- reaction of H3O⁺(aq) with the GeO model cluster Ge(OH)-OGeOH that hydrolyzes the Ge–O bond, 3 additional explicit water molecules, 1 M etchant, associative mechanism: PBE0-D3(BJ)/SMD//B3LYP-D4 (remark: this method missed its lab check) ΔG_RC relative to isolated reactants (T = 25 °C) 16.2 kJ/mol, G(TS1) − G(separated reactants) for Ge–O formation at 25 °C 22.7 kJ/mol, ΔG of the first intermediate (adduct) vs. separated reactants at 25 °C -7.3 kJ/mol, Gibbs free energy of the second transition state (H transfer) relative to the separated reactants at 25 °C 0.8 kJ/mol, ΔG of the second intermediate vs. separated reactants (adduct, 25 °C) -10.7 kJ/mol, relative free energy ΔG of the adduct INT3 at 25 °C with the separated reactants as reference 16.3 kJ/mol
- aqueous cleavage of the Si-Si bond of Si(OH)2-Si on an edge of a ten-atom cage cut from silicon and capped with H, as on a (100) face (a cluster model of silicon) by acid hydrolysis with H3O⁺, direct mechanism with no adduct intermediate, 3 additional explicit waters, etchant concentration 1 mol/L: ωB97M-V/SMD//B3LYP-D4 (remark: this method missed its lab check; probably too high, as the hydronium must stay beside the bond) ΔG_RC relative to isolated reactants (T = 25 °C) 32.9 kJ/mol, G_rel of TS1 (Si-O formation, Si-Si scission, H transfer, T = 25 °C, isolated reactants as zero) 120.3 kJ/mol, ΔG(separated reactants → intermediate) at 25 °C, with the bond cleaved and a new substituent on the central atom 116.0 kJ/mol, product-complex free energy at 25 °C, referenced to the free reactants -51.9 kJ/mol
- reaction of H3O⁺(aq) with the SnO2 model cluster Sn(OH)F2-OSn(OH)3 that hydrolyzes the Sn–O bond, explicit solvation by 3 extra waters, 1 molar etchant, hydrolytic mechanism: PBE0-D3(BJ)/SMD//B3LYP-D4 (remark: this method missed its lab check; includes the metal's uptake of water; the metal may hold too few waters; forms with a further bridge, which can be much lower, were left out) ΔG_RC relative to isolated reactants (T = 25 °C) -113.4 kJ/mol, relative Gibbs free energy of the Sn–O cleavage TS at 25 °C (separated reactants = 0) -57.6 kJ/mol, product-complex free energy at 25 °C, referenced to the free reactants -85.4 kJ/mol
- water attack on the SiN_x model cluster SiF3-N(SiH3)2 in the aqueous phase with rupture of the Si–N bond, no added explicit waters, c(etchant) = 1 mol dm⁻³, via an associative pathway: r2SCAN-D4/SMD//B3LYP-D4 (remark: this method missed its lab check) ΔG_RC relative to isolated reactants (T = 25 °C) 17.4 kJ/mol, G(TS1) − G(separated reactants) for Si–O formation at 25 °C 24.8 kJ/mol, ΔG of the first intermediate (adduct) vs. separated reactants at 25 °C 23.6 kJ/mol, Gibbs free energy of the second transition state (H transfer) relative to the separated reactants at 25 °C 103.0 kJ/mol, ΔG of the second intermediate vs. separated reactants (adduct, 25 °C) 0.1 kJ/mol, Gibbs free energy of TS3 (Si-N bond cleavage) relative to the separated reactants at 25 °C 3.5 kJ/mol
- HCl-induced splitting of Al(OH)F(H2O)-NHAl(OH)2(H2O) (AlN model cluster) at its Al–N bond under aqueous conditions, via initial addition of the incoming ligand to the metal, 1 M etchant as a preformed complex, 3 added explicit waters: ωB97M-V/SMD//B3LYP-D4 (remark: this method missed its lab check; includes the metal's uptake of water; the metal may hold too few waters; forms with a further bridge, which can be much lower, were left out) ΔG_RC relative to isolated reactants (T = 25 °C) -64.4 kJ/mol, G(TS1) − G(separated reactants) for Al–Cl formation at 25 °C -12.3 kJ/mol, Gibbs free energy of the intermediate (bond intact, new non-water ligand on the metal) relative to the separated reactants at 25 °C -41.7 kJ/mol, ΔG‡ of the second TS (Al–N scission with H transfer, 25 °C) measured from the separated reactants 23.2 kJ/mol, product-complex free energy at 25 °C, referenced to the free reactants -82.1 kJ/mol
- Y(OH)2(H2O)-OSi(OH)3 (cluster model of yttrium silicate) undergoing acid hydrolysis of its Y-O bond by H3O⁺ in water, explicit solvation by 3 extra waters, 1 molar etchant, hydrolytic mechanism: ωB97M-V/SMD//B3LYP-D4 (remark: this method missed its lab check; includes the metal's uptake of water; the metal may hold too few waters; forms with a further bridge, which can be much lower, were left out) ΔG_RC relative to isolated reactants (T = 25 °C) -105.4 kJ/mol, product-complex free energy at 25 °C, referenced to the free reactants -87.3 kJ/mol
- aqueous H3PO4 etching of the Ge-O bond in a Ge(GeH3)2(OH)-OGeH3 cluster modelling native germanium oxide, 3 additional explicit water molecules, 1 M etchant, associative mechanism: r2SCAN-D4/SMD//B3LYP-D4 (remark: this method missed its lab check) ΔG_RC relative to isolated reactants (T = 25 °C) -2.7 kJ/mol, relative Gibbs energy of TS1 (Ge-O bond forming and H transfer, 25 °C, separated reactants taken as zero) 37.4 kJ/mol, ΔG of the first intermediate (adduct) vs. separated reactants at 25 °C 21.5 kJ/mol, Gibbs free energy of the second transition state (H transfer) relative to the separated reactants at 25 °C 32.2 kJ/mol, ΔG of the second intermediate vs. separated reactants (adduct, 25 °C) 33.2 kJ/mol, Gibbs free energy of the third transition state (Ge–O cleavage with 2 H transfers) relative to the separated reactants at 25 °C 22.9 kJ/mol
- Si–As bond breaking in the As-doped Si model cluster SiF3–AsH2 by OH⁻ in water, 3 additional explicit water molecules, 1 M etchant, associative mechanism: ωB97M-V/SMD//B3LYP-D4 (remark: this method missed its lab check) ΔG_RC relative to isolated reactants (T = 25 °C) 35.5 kJ/mol, ΔG of the first intermediate (adduct) vs. separated reactants at 25 °C -66.4 kJ/mol, Gibbs energy at 25 °C of the second transition state, where the silicon–arsenic bond breaks, referenced to infinitely separated reactants -22.7 kJ/mol, ΔG(separated reactants → Int2) at 25 °C, with the bond cleaved and a new substituent on the central atom -33.8 kJ/mol, free-energy change for forming the third intermediate (cleaved bond, new group at the reaction centre) from the separated reactants at 25 °C -19.7 kJ/mol, product-complex free energy at 25 °C, referenced to the free reactants -147.1 kJ/mol